According to HSE06@PBE, a two-dimensional crystal of BiSbTe$_{3}$ [C2/m] (2-layer slab) has an ionization energy of 4.87 eV. At the HSE06@PBE level, a sheet of Ga2SeS [R3m] (1 layer) (remark: doubtful) shows an ionization energy of 6.72 eV. According to PBEsol+D3, a two-dimensional crystal of tetradymite-type Sb$_{2}$SeTe$_{2}$ [R$\bar{3}$m] (1 layer thick) has an ionization energy of 4.80 eV. According to DFT-LDA, GaAl$_{2}$P$_{3}$ (100) [I$\bar{4}$m2] (3.9 Å thin film) has an ionization energy of 6.08 eV.